DFT results

Q: What does GGA-PBE give for monoclinic Pt2IrNiSi4 (Pm) (uniaxial strain ε = -1.5% along [001])?
A: The lattice constant a is 5.463 Å, the cell parameter along the b axis is 3.551 Å, the unit-cell parameter c is 5.910 Å, the density is 10.91 g/cm³, the average nearest-neighbour interatomic distance is 2.391 Å and the shortest Ni nearest-neighbour distance is 2.365 Å.